DFT results

| compound | symmetry | system | functional | result |
|---|---|---|---|---|
| Ba3C3N3Rh | P63/m | - | r²SCAN | share of the lattice thermal conductivity that is tunnelling between modes in r2SCAN at 300 K 11 %; ratio of the best direction's lattice thermal conductivity to the worst's at 300 K by the Boltzmann equation in r2SCAN 1.79; lattice thermal conductivity in its worst direction at 300 K by the Boltzmann equation in r2SCAN 1.45 W/(m K); lattice thermal conductivity in its best direction at 300 K by the Boltzmann equation in r2SCAN 2.60 W/(m K); free path beyond which half of the heat is carried at 300 K by the Boltzmann equation in r2SCAN 33.7 nm; mean lattice thermal conductivity with one isotope of each element at 300 K by the Boltzmann equation in r2SCAN 1.84 W/(m K) |
| Er2OS2 | P21/c | - | Boltzmann equation in r²SCAN | share of the lattice thermal conductivity that is tunnelling between modes in r2SCAN at 300 K 6 %; mean lattice thermal conductivity at 300 K by the Boltzmann equation in r2SCAN 3.78 W/(m K); ratio of the best direction's lattice thermal conductivity to the worst's at 300 K by the Boltzmann equation in r2SCAN 1.33; lattice thermal conductivity in its worst direction at 300 K by the Boltzmann equation in r2SCAN 3.23 W/(m K); mean width of the phonons, as a share of their frequency, in r2SCAN at 300 K 1.6 % |
| Ge3Na2P3 | C2/m | - | r²SCAN | share of the lattice thermal conductivity that is tunnelling between modes in r2SCAN at 300 K 10 %; ratio of the best direction's lattice thermal conductivity to the worst's at 300 K by the Boltzmann equation in r2SCAN 8.20; lattice thermal conductivity in its worst direction at 300 K by the Boltzmann equation in r2SCAN 0.42 W/(m K); mean width of the phonons, as a share of their frequency, in r2SCAN at 300 K 3.4 %; lattice thermal conductivity in its best direction at 300 K by the Boltzmann equation in r2SCAN 3.42 W/(m K); free path beyond which half of the heat is carried at 300 K by the Boltzmann equation in r2SCAN 14.9 nm |
| BaCuP3Si2 | P21/m | - | r²SCAN | share of the lattice thermal conductivity that is tunnelling between modes in r2SCAN at 300 K 6 %; ratio of the best direction's lattice thermal conductivity to the worst's at 300 K by the Boltzmann equation in r2SCAN 1.66; lattice thermal conductivity in its worst direction at 300 K by the Boltzmann equation in r2SCAN 1.26 W/(m K); mean width of the phonons, as a share of their frequency, in r2SCAN at 300 K 1.7 %; lattice thermal conductivity in its best direction at 300 K by the Boltzmann equation in r2SCAN 2.09 W/(m K); free path beyond which half of the heat is carried at 300 K by the Boltzmann equation in r2SCAN 12.8 nm |
| CuIn2S3Cl | R-3m | - | r²SCAN | share of the lattice thermal conductivity that is tunnelling between modes in r2SCAN at 300 K 6 %; ratio of the best direction's lattice thermal conductivity to the worst's at 300 K by the Boltzmann equation in r2SCAN 1.55; lattice thermal conductivity in its worst direction at 300 K by the Boltzmann equation in r2SCAN 2.28 W/(m K); mean width of the phonons, as a share of their frequency, in r2SCAN at 300 K 3.9 %; lattice thermal conductivity in its best direction at 300 K by the Boltzmann equation in r2SCAN 3.54 W/(m K); free path beyond which half of the heat is carried at 300 K by the Boltzmann equation in r2SCAN 92.3 nm |
| O12Sc6W | R-3 | - | r²SCAN | share of the lattice thermal conductivity that is tunnelling between modes in r2SCAN at 300 K 14 %; ratio of the best direction's lattice thermal conductivity to the worst's at 300 K by the Boltzmann equation in r2SCAN 1.31; lattice thermal conductivity in its worst direction at 300 K by the Boltzmann equation in r2SCAN 5.43 W/(m K); mean width of the phonons, as a share of their frequency, in r2SCAN at 300 K 2.6 %; lattice thermal conductivity in its best direction at 300 K by the Boltzmann equation in r2SCAN 7.12 W/(m K); free path beyond which half of the heat is carried at 300 K by the Boltzmann equation in r2SCAN 54.3 nm |
| K2O4Zn3 | C2/c | - | r²SCAN | share of the lattice thermal conductivity that is tunnelling between modes in r2SCAN at 300 K 14 %; mean width of the phonons, as a share of their frequency, in r2SCAN at 300 K 2.7 %; lattice thermal conductivity in its best direction at 300 K by the Boltzmann equation in r2SCAN 3.55 W/(m K); free path beyond which half of the heat is carried at 300 K by the Boltzmann equation in r2SCAN 14.8 nm; mean lattice thermal conductivity with one isotope of each element at 300 K by the Boltzmann equation in r2SCAN 2.68 W/(m K); share of the heat-carrying phonons' scattering that is by four-phonon collisions at 300 K by the Boltzmann equation in r2SCAN 9 % |
| Cu4P10Sn | R3m | - | r²SCAN | share of the lattice thermal conductivity that is tunnelling between modes in r2SCAN at 300 K 6 %; mean width of the phonons, as a share of their frequency, in r2SCAN at 300 K 2.2 %; lattice thermal conductivity in its best direction at 300 K by the Boltzmann equation in r2SCAN 2.84 W/(m K); free path beyond which half of the heat is carried at 300 K by the Boltzmann equation in r2SCAN 9.1 nm; mean lattice thermal conductivity with one isotope of each element at 300 K by the Boltzmann equation in r2SCAN 2.50 W/(m K); share of the heat-carrying phonons' scattering that is by four-phonon collisions at 300 K by the Boltzmann equation in r2SCAN 15 % |
| UO2Cl2 (uranyl chloride) | Pnma | - | r²SCAN | share of the lattice thermal conductivity that is tunnelling between modes in r2SCAN at 300 K 12 %; ratio of the best direction's lattice thermal conductivity to the worst's at 300 K by the Boltzmann equation in r2SCAN 2.50; lattice thermal conductivity in its worst direction at 300 K by the Boltzmann equation in r2SCAN 0.94 W/(m K); mean width of the phonons, as a share of their frequency, in r2SCAN at 300 K 3.3 %; lattice thermal conductivity in its best direction at 300 K by the Boltzmann equation in r2SCAN 2.35 W/(m K); free path beyond which half of the heat is carried at 300 K by the Boltzmann equation in r2SCAN 12.8 nm |
| Na3BiMg2O6 | C2/m | - | Boltzmann equation in r²SCAN | share of the lattice thermal conductivity that is tunnelling between modes in r2SCAN at 300 K 5 %; mean lattice thermal conductivity at 300 K by the Boltzmann equation in r2SCAN 6.04 W/(m K); ratio of the best direction's lattice thermal conductivity to the worst's at 300 K by the Boltzmann equation in r2SCAN 1.55; lattice thermal conductivity in its worst direction at 300 K by the Boltzmann equation in r2SCAN 4.54 W/(m K); mean width of the phonons, as a share of their frequency, in r2SCAN at 300 K 1.6 % |
| La6O12U | R-3 | temperature: 300 | r²SCAN | share of the lattice thermal conductivity that is tunnelling between modes in r2SCAN at 300 K 9 %; share of the heat-carrying phonons' scattering that is by four-phonon collisions at 300 K by the Boltzmann equation in r2SCAN 5 % |